Calculated properties

Calculations on ordered Ge<sub>0.75</sub>Si<sub>0.25</sub> (space group No. 115) with DFT-PBEsol yield a cell parameter a of 3.974 angstrom and a cell parameter along the c axis of 5.611 angstrom.
With DFT-PBEsol, we obtain for ordered Ga<sub>0.5</sub>Al<sub>0.5</sub>P<sub>0.5</sub>As<sub>0.5</sub> (space group No. 156) a calculated widest band gap in the vicinity of the Fermi level of 1.010 eV and a calculated ε(lowest unoccupied) − ε(highest occupied) of 1.010 eV.
Calculations on Te replacing Sb in ordered GaP<sub>0.5</sub>Sb<sub>0.5</sub> (space group No. 156) (on 1 of 9 sublattice sites) with DFT-PBEsol yield a cell parameter a of 4.078 angstrom, a cell parameter along the c axis of 6.733 angstrom, an average bond length at the dopant site (4 nearest neighbors) of 2.681 angstrom and a per-atom volume change ΔV/V<sub>0</sub> of 0.421 %.
Calculations on the (0 1 0) face of Mg<sub>2</sub>ZnO<sub>3</sub> (space group No. 71) (thickness t = 4.3 Å) with SevenNet-0 (machine-learned potential) yield a surface formation energy of 0.8 J m-2.
Calculations on a sheet of BiTaS4 (space group Cm) (4 layers) with PBE+D3(BJ) yield a mean NN distance of 2.490 angstrom, a vertical distance between the top and bottom atoms of 20.76 angstrom and an avg. interlayer spacing of 5.840 angstrom.
Calculations on ScInGaN<sub>3</sub> (space group No. 156) with DFT-r2SCAN yield a calculated widest band gap in the vicinity of the Fermi level of 1.233 eV and a calculated ε(lowest unoccupied) − ε(highest occupied) of 1.233 eV.
Calculations on the (1 1 0) face of FeCu (space group No. 123) (thickness t = 7.0 Å) with LDA (VWN) yield a D(E) averaged from about 0.2 eV below to about 0.2 eV above E<sub>F</sub> of 0.929 states/eV per atom, a spin polarization around the Fermi energy of -55.57 % and a maximum local spin moment of 2.729 μ_B.
Calculations on the (001) surface of Fe2Co3 (space group I4/mmm) (21.3 Å film) with DFT-PBE yield a surface formation energy of 2.3 J m-2.